Computed values

Co_Al substitutional defect at the coincidence-site interface of CoAl(110) and cubic (3C) SiC(111) with Si termination, one antisite atom per 0.90 nm², matched at 8:11 surface cells, rotated by 12.4°, SiC strained by 3.1% and -3.3% by r2SCAN (remark: this method missed its lab check; an idealized interface, with no sites tried inside the SiC; the host has moments that may be an artifact; the interface was relaxed in a higher electronic state; includes a transfer of charge that parted faces wouldn't have) -> Rice–Wang ΔW_sep per antisite atom, antisite on the SiC fracture surface (negative = embrittling) 2.43 eV, ΔW_sep, antisite on the SiC fracture surface, per unit area 0.43 J/m^2
Rh substituting for Al at the Σ3 (112)[1-10] symmetric tilt grain boundary in CsCl-type RhAl, one antisite atom per 0.87 nm² by RPBE (remark: not checked against measurements) -> embrittling potency per antisite atom in the Rice-Wang model, in the sign convention negative = embrittler and positive = cohesion enhancer, for the most stable site on either fracture surface 0.43 eV
Si_Mo at the (114)[1-10] symmetric tilt grain boundary in C11b MoSi2, one antisite atom per 0.81 nm² by RPBE (remark: not checked against measurements; the fracture surfaces are metastable) -> embrittling potency per antisite atom in the Rice-Wang model, in the sign convention negative = embrittler and positive = cohesion enhancer, antisite atom not moved from its as-cleaved site -3.24 eV
Si substituting for Ni at the coincidence interface of Si-terminated NiSi2(111) with Ti-terminated TiN(111), one antisite atom per 0.88 nm², matched at 7:12 surface cells, rotated by 10.9°, TiN strained by -2.8% and -2.8% by RPBE (remark: the same calculation in r2SCAN missed its lab check; an idealized interface, with no sites tried inside the TiN; the conductor would break within itself first) -> Rice–Wang ΔW_sep per antisite atom, antisite on the TiN fracture surface (negative = embrittling) 0.00 eV
Al_Ru substitutional defect at the coincidence-site interface of RuAl(110) and cubic (3C) SiC(111) with Si termination, one antisite atom per 1.64 nm², matched at 13:20 surface cells, rotated by 16.1°, SiC strained by 0.8% and -1.3% by PBEsol (remark: the same calculation in r2SCAN missed its lab check; an idealized interface, with no sites tried inside the SiC) -> Rice–Wang ΔW_sep per antisite atom, antisite on the RuAl fracture surface (negative = embrittling) -0.76 eV
silicon on Mo sites in the tetragonal MoSi2(110) / N-terminated TiN(111) coincidence interface, one antisite atom per 0.71 nm², matched at 4:9 surface cells, rotated by 0.1°, TiN strained by 0.9% and 0.6% by RPBE (remark: the same calculation in r2SCAN missed its lab check; an idealized interface, with no sites tried inside the TiN; the fracture surfaces are metastable) -> Rice–Wang ΔW_sep per antisite atom, antisite on the MoSi2 fracture surface (negative = embrittling) -1.88 eV
Al substituting for Cu at the coincidence interface of Al-terminated θ-CuAl2(001) with Ti(0001), one antisite atom per 1.08 nm², matched at 3:15 surface cells, rotated by 15°, Ti strained by 0.1% and -3.6% by PBEsol (remark: the same calculation in r2SCAN missed its lab check; an idealized interface, with no sites tried inside the Ti; the partner has distorted; the interface was relaxed in a higher electronic state; the conductor would break within itself first) -> Rice–Wang work-of-separation change per antisite atom with the antisite on the Ti fracture surface, negative if embrittling 0.76 eV
Co substituting for Si at the coincidence interface of Si-terminated CoSi2(111) with N-terminated wurtzite AlN(000-1), one antisite atom per 1.10 nm², matched at 9:13 surface cells, rotated by 13.9°, AlN strained by 0.7% and 0.7% by RPBE (remark: the same calculation in r2SCAN missed its lab check; an idealized interface, with no sites tried inside the AlN; the conductor would break within itself first) -> Rice–Wang ΔW_sep per antisite atom, antisite on the CoSi2 fracture surface (negative = embrittling) -0.30 eV
Si substituting for W at the (211) twin boundary in C11b WSi2, one antisite atom per 0.85 nm² by r2SCAN (remark: not checked against measurements) -> embrittling potency per antisite atom in the Rice-Wang model, in the sign convention negative = embrittler and positive = cohesion enhancer, for the most stable site on either fracture surface -2.46 eV, change in the work of separation per unit area, antisite atom at its most stable site on either fracture surface -0.46 J/m^2, surface segregation energy of an antisite defect in bulk WSi2, most stable site on either fracture surface, negative if bound -5.03 eV
Si substituting for Co at the coincidence interface of Si-terminated CoSi2(111) with N-terminated WC-type TaN(0001), one antisite atom per 0.86 nm², matched at 7:12 surface cells, rotated by 10.9°, TaN strained by -2.2% and -2.2% by r2SCAN (remark: this method missed its lab check; an idealized interface, with no sites tried inside the TaN; a lower structure may exist; the clean interface may be only metastable; the conductor would break within itself first; the fracture surfaces are metastable) -> Rice–Wang ΔW_sep per antisite atom, antisite on the CoSi2 fracture surface (negative = embrittling) -0.43 eV, ΔW_sep, antisite on the CoSi2 fracture surface, per unit area -0.08 J/m^2
W substituting for Si at the coincidence interface of tetragonal WSi2(110) with Ta-terminated WC-type TaN(0001), one antisite atom per 0.71 nm², matched at 4:9 surface cells, rotated by 0.2°, TaN strained by 3.1% and 2.3% by r2SCAN (remark: this method missed its lab check; an idealized interface, with no sites tried inside the TaN; the host has moments that may be an artifact; the conductor would break within itself first) -> Rice–Wang ΔW_sep per antisite atom, antisite on the TaN fracture surface (negative = embrittling) 2.12 eV, ΔW_sep, antisite on the TaN fracture surface, per unit area 0.48 J/m^2
Si substituting for Ni at the Σ3 (111)[1-10] symmetric tilt boundary in fluorite NiSi2, one antisite atom per 0.88 nm² by RPBE (remark: not checked against measurements) -> embrittling potency per antisite atom in the Rice-Wang model, in the sign convention negative = embrittler and positive = cohesion enhancer, for the most stable site on either fracture surface 0.13 eV